Calculated properties

| crystal | symmetry | functional | result |
|---|---|---|---|
| Cu1 Rh1 V6 | Pm-3 | r2SCAN | ħω_p (intraband, unscreened) 2.98 eV; position of the lowest plasmon resonance 10.98 eV; localised surface plasmon Q factor (−ε1/ε2) for 633 nm light 0.29; solar absorptance of an opaque sample 32 %; visible light transmission (VLT) through a 10 nm film 13 %; average interband contribution to Im(ε) in the 800–2500 nm range 71 |
| Ag1 Sc2 Si2 | P4/mbm | r2SCAN | ħω_p (intraband, unscreened) 3.66 eV; lowest principal unscreened plasma frequency 3.50 eV; position of the lowest plasmon resonance 15.67 eV; solar absorptance of an opaque sample 49 %; visible light transmission (VLT) through a 10 nm film 28 %; width of the hyperbolic region 0.00 eV |
| C3 Ga2 N3 Ti8 | P-3m1 | r2SCAN | ħω_p (intraband, unscreened) 2.32 eV; lowest principal unscreened plasma frequency 1.62 eV; position of the lowest plasmon resonance 13.43 eV; localised surface plasmon Q factor (−ε1/ε2) for 633 nm light 0.15; solar absorptance of an opaque sample 44 %; visible light transmission (VLT) through a 10 nm film 24 % |
| Ag2 Ca1 Mg3 | P63/mmc | r2SCAN | ħω_p (intraband, unscreened) 5.84 eV; lowest principal unscreened plasma frequency 5.36 eV; position of the lowest plasmon resonance 8.46 eV; localised surface plasmon Q factor (−ε1/ε2) for 633 nm light 1.3; solar absorptance of an opaque sample 22 %; visible light transmission (VLT) through a 10 nm film 30 % |
| TiTe3 | P21/m | r²SCAN+rVV10 | ħω_p (intraband, unscreened) 3.62 eV; lowest principal unscreened plasma frequency 0.81 eV; position of the lowest plasmon resonance 17.38 eV; solar absorptance of an opaque sample 51 %; visible light transmission (VLT) through a 10 nm film 26 %; width of the hyperbolic region 0.35 eV |
| Al5 Cu1 Hf1 | P4/mmm | r2SCAN | ħω_p (intraband, unscreened) 6.20 eV; lowest principal unscreened plasma frequency 5.53 eV; position of the lowest plasmon resonance 16.28 eV; localised surface plasmon Q factor (−ε1/ε2) for 633 nm light 0.14; solar absorptance of an opaque sample 36 %; visible light transmission (VLT) through a 10 nm film 21 % |
| Cu4 Ni1 Sn1 | Pmmn | r2SCAN | ħω_p (intraband, unscreened) 6.22 eV; lowest principal unscreened plasma frequency 5.86 eV; position of the lowest plasmon resonance 15.19 eV; localised surface plasmon Q factor (−ε1/ε2) for 633 nm light 0.55; solar absorptance of an opaque sample 30 %; visible light transmission (VLT) through a 10 nm film 27 % |
| Ga2 Te1 Y2 | R-3m | r2SCAN | ħω_p (intraband, unscreened) 2.39 eV; position of the lowest plasmon resonance 14.76 eV; solar absorptance of an opaque sample 55 %; visible light transmission (VLT) through a 10 nm film 23 %; width of the hyperbolic region 0.00 eV; average interband contribution to Im(ε) in the 800–2500 nm range 15 |
| Ba5 Ga5 Sb1 | P-6m2 | r2SCAN | ħω_p (intraband, unscreened) 1.42 eV; lowest principal unscreened plasma frequency 1.23 eV; position of the lowest plasmon resonance 10.15 eV; solar absorptance of an opaque sample 49 %; visible light transmission (VLT) through a 10 nm film 28 %; width of the hyperbolic region 0.00 eV |
| Al2 C2 Th3 | I4/mmm | r2SCAN | ħω_p (intraband, unscreened) 2.62 eV; lowest principal unscreened plasma frequency 2.12 eV; position of the lowest plasmon resonance 14.40 eV; localised surface plasmon Q factor (−ε1/ε2) for 633 nm light 0.03; solar absorptance of an opaque sample 45 %; visible light transmission (VLT) through a 10 nm film 22 % |
| Bi1 Ga2 Y5 | I4/mcm | r2SCAN | ħω_p (intraband, unscreened) 2.09 eV; lowest principal unscreened plasma frequency 1.90 eV; position of the lowest plasmon resonance 13.50 eV; localised surface plasmon Q factor (−ε1/ε2) for 633 nm light 0.02; solar absorptance of an opaque sample 51 %; visible light transmission (VLT) through a 10 nm film 37 % |
| Pd5 Sn2 Y2 | P4/mmm | r2SCAN | ħω_p (intraband, unscreened) 3.60 eV; lowest principal unscreened plasma frequency 2.77 eV; position of the lowest plasmon resonance 11.72 eV; localised surface plasmon Q factor (−ε1/ε2) for 633 nm light 0.54; solar absorptance of an opaque sample 41 %; visible light transmission (VLT) through a 10 nm film 31 % |
| YRhAu2 | P4/mmm | r2SCAN | ħω_p (intraband, unscreened) 3.51 eV; lowest principal unscreened plasma frequency 3.03 eV; position of the lowest plasmon resonance 11.56 eV; localised surface plasmon Q factor (−ε1/ε2) for 633 nm light 0.10; solar absorptance of an opaque sample 42 %; visible light transmission (VLT) through a 10 nm film 18 % |
| BaPtAl | P4/nmm | r²SCAN+rVV10 | ħω_p (intraband, unscreened) 4.43 eV; lowest principal unscreened plasma frequency 1.92 eV; position of the lowest plasmon resonance 7.60 eV; localised surface plasmon Q factor (−ε1/ε2) for 633 nm light 0.47; solar absorptance of an opaque sample 39 %; visible light transmission (VLT) through a 10 nm film 34 % |
| C1 Pt1 V2 | P63/mmc | r2SCAN | ħω_p (intraband, unscreened) 5.01 eV; lowest principal unscreened plasma frequency 3.60 eV; position of the lowest plasmon resonance 11.77 eV; localised surface plasmon Q factor (−ε1/ε2) for 633 nm light 0.17; solar absorptance of an opaque sample 36 %; visible light transmission (VLT) through a 10 nm film 15 % |
| CaYNi2 | Amm2 | r2SCAN | ħω_p (intraband, unscreened) 3.41 eV; lowest principal unscreened plasma frequency 2.27 eV; position of the lowest plasmon resonance 8.02 eV; localised surface plasmon Q factor (−ε1/ε2) for 633 nm light 0.15; solar absorptance of an opaque sample 43 %; visible light transmission (VLT) through a 10 nm film 27 % |
| YTc2 | P63/mmc | r2SCAN | ħω_p (intraband, unscreened) 4.02 eV; lowest principal unscreened plasma frequency 3.93 eV; position of the lowest plasmon resonance 10.05 eV; localised surface plasmon Q factor (−ε1/ε2) for 633 nm light 0.29; solar absorptance of an opaque sample 33 %; visible light transmission (VLT) through a 10 nm film 16 % |
| Ag4 Al1 In2 | Cm | r2SCAN | ħω_p (intraband, unscreened) 7.05 eV; lowest principal unscreened plasma frequency 6.61 eV; position of the lowest plasmon resonance 9.91 eV; localised surface plasmon Q factor (−ε1/ε2) for 633 nm light 1.1; solar absorptance of an opaque sample 19 %; visible light transmission (VLT) through a 10 nm film 19 % |
| Ga2Al | P4/mmm | r2SCAN | ħω_p (intraband, unscreened) 10.63 eV; lowest principal unscreened plasma frequency 10.02 eV; position of the lowest plasmon resonance 14.21 eV; localised surface plasmon Q factor (−ε1/ε2) for 633 nm light 1.8; solar absorptance of an opaque sample 15 %; visible light transmission (VLT) through a 10 nm film 16 % |
| P1 Te1 U1 | I4/mmm | r2SCAN | ħω_p (intraband, unscreened) 2.15 eV; position of the lowest plasmon resonance 17.36 eV; solar absorptance of an opaque sample 53 %; visible light transmission (VLT) through a 10 nm film 32 %; average interband contribution to Im(ε) in the 800–2500 nm range 23 |
| Ag1 Al3 Ge2 Sr3 | P-62m | r2SCAN | ħω_p (intraband, unscreened) 2.72 eV; lowest principal unscreened plasma frequency 2.60 eV; position of the lowest plasmon resonance 12.63 eV; solar absorptance of an opaque sample 44 %; visible light transmission (VLT) through a 10 nm film 20 %; width of the hyperbolic region 0.00 eV |
| Pd2 Sr1 Zr1 | P4/mmm | r2SCAN | ħω_p (intraband, unscreened) 4.20 eV; lowest principal unscreened plasma frequency 3.29 eV; position of the lowest plasmon resonance 10.70 eV; localised surface plasmon Q factor (−ε1/ε2) for 633 nm light 0.25; solar absorptance of an opaque sample 44 %; visible light transmission (VLT) through a 10 nm film 35 % |
| Nb9 Ta2 | C2/m | r2SCAN | ħω_p (intraband, unscreened) 7.46 eV; lowest principal unscreened plasma frequency 7.33 eV; position of the lowest plasmon resonance 13.47 eV; localised surface plasmon Q factor (−ε1/ε2) for 633 nm light 0.13; solar absorptance of an opaque sample 31 %; visible light transmission (VLT) through a 10 nm film 25 % |
| Ca3 Mg3 Zn2 | P-62m | r2SCAN | ħω_p (intraband, unscreened) 4.75 eV; lowest principal unscreened plasma frequency 4.53 eV; position of the lowest plasmon resonance 10.65 eV; localised surface plasmon Q factor (−ε1/ε2) for 633 nm light 1.9; solar absorptance of an opaque sample 22 %; visible light transmission (VLT) through a 10 nm film 45 % |